Simulation summary

## 4H-SiC (P63mc), vacancy of Si next to interstitial O, on the hexagonal site of Si, net spin 1 μB at charge +1 and 0 μB at charge 0
HSE results
remark: the same atoms are lower as another defect; the spin is unsure; may be a broken-symmetry spin state; the carrier changes its orbital on the way; such barriers missed their lab check, and real ones can be far lower
Marcus barrier height for electron trapping at the defect with charge +1: 0.89 eV
classical barrier for hole capture at charge state 0 (configuration-coordinate diagram): 0.07 eV
Marcus barrier height for hole trapping at the defect with charge 0: 0.00 eV

## clean Pt(111), Cl atom (bonded to Mo, and to Pt of the surface; Cl-Mo 2.73 Å, Cl-surface Pt 2.34 Å) of intact adsorbed MoO2Cl2, coverage 0.94 per nm²
r2SCAN+rVV10 results
remark: partly dissociated, with a bond stretched by over 18%
Δz above the uppermost heavy atom of the adsorbate-free surface: 2.4 Å

## solid Ga(C9H15O2)3 (C9H15O2 has SMILES CCCCC(C(C)=O)=C(C)[O-]), molecular crystal, space group P-1, 2 formula units per primitive cell, hypothetical packing copied from the Co analogue
PBE0-D4//rev-vdW-DF2 results
remark: the same calculation in rev-vdW-DF2 missed its lab check on differences between like compounds
static sublimation energy without vibrational contributions: 168.9 kJ/mol
enthalpy of sublimation at 298 K, estimated as the static sublimation energy minus 2RT: 163.9 kJ/mol
static sublimation energy (D4 dispersion term only): 181.6 kJ/mol

## tetragonal SrTiO3 (I4/mcm), Ru on Ti's site, charge +2, spin 1, about C1 symmetry, nucleus: Sr with 12 O at 2.65 to 2.86 Å, 3.4 Å from the atom with the most spin
HSE results
remark: some of the distortion may be the host's own
nuclear quadrupole coupling constant of ⁸⁷Sr: 10.6 MHz
EFG asymmetry parameter η: 0.11
Voronoi atomic spin population ρ: 0.002 electrons
integrated s spin density inside the atomic PAW sphere: 0.001 electrons